Simulation summary

According to r2SCAN, TiRuSi (space group Pnma) (-1.5% biaxial strain in the (001) plane) has a D(E) averaged from about 0.4 eV below to about 0.4 eV above EF of 0.457 states/eV per atom, an elastic strain energy of 3.036 meV/atom and an average of the two in-plane principal stresses (tension taken as positive) of -2.302 GPa.

At the r2SCAN level, Sn₃Ge₂Si₇ (space group Cm, monoclinic) (-1.2% uniaxial strain along [001]) shows a D(E) averaged from about 0.4 eV below to about 0.4 eV above EF of 0.063 states/eV per atom, an elastic strain energy of 1.087 meV/atom and a stress along the uniaxial loading direction (positive for tension) of -1.172 GPa.

At the LDA level, Zr3Ni4Ge2Si2 (space group Immm) shows a D(E) averaged from about 0.4 eV below to about 0.4 eV above EF of 0.414 states/eV per atom.

At the PBEsol level, Ni₇SnAl₄ (space group P3̄m1, trigonal) shows a D(E) averaged from about 0.4 eV below to about 0.4 eV above EF of 0.549 states/eV per atom.

At the BEEF-vdW level, Ta₄MoSSe₉ (space group R3m, rhombohedral) shows a D(E) averaged from about 0.4 eV below to about 0.4 eV above EF of 0.536 states/eV per atom.

According to rev-vdW-DF2, Ni₂W₂S₃Se₅ (space group P3m1, trigonal) (on the lattice of Sn2W2S3Se5) has a D(E) averaged from about 0.4 eV below to about 0.4 eV above EF of 0.531 states/eV per atom.

According to rev-vdW-DF2, ScGe₃BiTe₆ (space group R3m, rhombohedral) (remark: doubtful: the average over energy may be far from the value at the Fermi level itself, and can even change the other way) has a D(E) averaged from about 0.4 eV below to about 0.4 eV above EF of 0.352 states/eV per atom.

According to r2SCAN+D3(BJ), N₂Te₃O₂ (space group C2/c, monoclinic) (remark: doubtful) has a D(E) averaged from about 0.4 eV below to about 0.4 eV above EF of 0.155 states/eV per atom.

At the HSE06 level, Ba₂Mg₄CoPt (space group Amm2, orthorhombic) (Amm2 order with 44% unlike pairs) shows a D(E) averaged from about 0.4 eV below to about 0.4 eV above EF of 0.501 states/eV per atom, a spin polarisation of the electronic states near the Fermi level of -1.39 % and a maximum local spin moment of 1.982 μB.

At the r2SCAN+rVV10 level, TiW₃Si₂C₆ (space group P3m1, trigonal) (remark: doubtful: the average over energy may be far from the value at the Fermi level itself, and can even change the other way) shows a D(E) averaged from about 0.4 eV below to about 0.4 eV above EF of 0.372 states/eV per atom.

At the PBEsol+SOC level, USSe (space group Pnma, orthorhombic) (+1.5% uniaxial strain along [100], other dimensions held) shows a D(E) averaged from about 0.4 eV below to about 0.4 eV above EF of 1.679 states/eV per atom, a maximum local spin moment of 1.582 μB and a largest single-atom μ_orb (magnitude) of 2.423 μB.

According to vdW-DF2, RhMnNi2Se8 (space group C2/m) (at 1 GPa) (remark: not the ground state) has a D(E) averaged from about 0.4 eV below to about 0.4 eV above EF of 0.467 states/eV per atom, a spin polarisation of the electronic states near the Fermi level of -13.43 % and a maximum local spin moment of 2.638 μB.